First-principles data

orthorhombic AuCuSn8 (C222), ε = +1% along [010], all other strain components zero / PBE+D3(BJ) / calculated VBM–CBM gap: 0.00 eV